Task: estimate the SevenNet-l3i5 (machine-learned potential) result for a neutral Co-on-W antisite in WMoRh2Co4 (Amm2) (32-atom cell, from the pure elements).
Answer: formation energy 0.68 eV

Task: estimate the r²SCAN+D3(BJ) result for a sheet of InGa₅Te₃Se₃ (Cm) (1 monolayer) (remark: doubtful).
Answer: ionization energy 5.44 eV

Q: What does MACE-MPA-0 (machine-learned potential) give for TiRhCu₂ (I4/mmm)?
A: The formation energy is -0.38 eV/atom.

Task: estimate the DFT-r2SCAN result for BaPt₄In₆ (I4̄2m).
Answer: density of states within about 0.4 eV of the Fermi level 0.337 states/eV per atom

Task: estimate the HLE16 result for the (112̄0) surface of GaB₂P₂Sb (P3m1) (9.0 Å slab).
Answer: theoretical smallest direct gap 1.009 eV

Task: estimate the BLYP result for Ba₃Cu₄P₄ (P3̄m1).
Answer: density of states within about 0.4 eV of the Fermi level 0.437 states/eV per atom

Q: What does SCAN+rVV10 give for a (110) film of YAg₂In (≈10-Å-thick layer)?
A: The work function is 3.96 eV.

Task: estimate the DFT-HSE06 result for Zn substituting for Cu (site 2 of 4) in Y3Cu8Ga (Cm) (1 in 24) (remark: doubtful: it includes the strain energy of another functional's geometry).
Answer: substitution energy -0.32 eV

Q: What does optB88-vdW give for neutral Al on the Ti site in Ti₆Al₂N (P3̄m1) (supercell of 27 atoms)?
A: The density of states within about 0.4 eV of the Fermi level is 0.953 states/eV per atom.

Q: What does r²SCAN+D3(BJ) give for Bi substituting for Si (site 1 of 4) in TiSi2C3 (Cm) (1 in 16)?
A: The net spin moment of the cell is 1 μB and the largest spin moment on one atom is 0.111 μB.

Q: What does DFT (LDA) give for Fe₄Pt₂Pd₅Ni₅ (Cm)?
A: The density of states within about 0.4 eV of the Fermi level is 0.977 states/eV per atom, the spin polarisation near the Fermi level is -56.19 % and the largest spin moment on one atom is 3.025 μB.

Q: What does DFT-r2SCAN give for ordered Ta₀.₅Nb₀.₅P₂ (P1̄)?
A: The density is 6.883 g/cm³, the mean distance to the nearest neighbour is 2.454 Å, the lattice constant a is 4.726 Å, the lattice constant b is 6.586 Å, the lattice constant c is 6.822 Å and the mean distance from Nb to its 11 nearest neighbours is 2.761 Å.

Q: What does DFT-r2SCAN give for the (101) surface of CrNi₅ (P4/mmm) (9.5 Å slab) (remark: doubtful)?
A: The mean distance to the nearest neighbour is 2.408 Å, the distance between the film's outermost nuclei is 8.602 Å and the shortest distance between two atoms is 2.362 Å.

Task: estimate the DFT-PBEsol result for the (001) surface of Y₂Te₃ (Fddd) (12.9 Å slab).
Answer: ionization energy 4.93 eV

Task: estimate the DFT-r2SCAN result for Mo substituting for V in VFe4AlSi2 (R-3m) (1 in 4).
Answer: lattice constant a 3.939 Å, lattice constant c 19.33 Å, mean distance from the doped site to its 8 nearest neighbours 2.425 Å and change in volume per atom 1.347 %

Q: What does DFT-PBEsol give for a neutral Y vacancy (next to 1 Cu and 6 Pd) in Y4Pd3Cu (Pmm2) (32-atom cell)?
A: The density of states within about 0.4 eV of the Fermi level is 0.681 states/eV per atom.

Q: What does PET-OMat-S (machine-learned potential) give for Ti6Al3C2N (P6322)?
A: The transverse speed of sound in a polycrystal is 5.177 km/s and the elastic Debye temperature is 709.1 K.

Task: estimate the DFT-PBEsol result for NaAuI₃ (C2/m) (remark: doubtful).
Answer: mean electron effective mass 0.29 m_e

Task: estimate the DFT-PBEsol result for Au at the Pt position in PtGaGe (F4̄3m) (1 of 8 replaced).
Answer: density of states within about 0.4 eV of the Fermi level 0.292 states/eV per atom

Task: estimate the DFT-r2SCAN result for SrCaAuAg (F4̄3m).
Answer: volume 26.3 Å³/atom

Q: What does DFT-r2SCAN give for KGaSe₂ (C2/c)?
A: The theoretical band gap is 2.95 eV.

Task: estimate the HSE12s result for CaIrP (P2₁3).
Answer: density of states within about 0.4 eV of the Fermi level 0.190 states/eV per atom

Q: What does DFT-HSE06 give for a neutral interstitial F atom in Ge₇S₂Se₃Te₂ (Cm) (42-atom supercell, elemental reference states) (remark: doubtful: it includes the strain energy of another functional's geometry)?
A: The formation energy is -2.22 eV.

Q: What does DFT-HSE06 give for BaPdRhGe₂ (I4̄m2)?
A: The density of states within about 0.4 eV of the Fermi level is 0.490 states/eV per atom.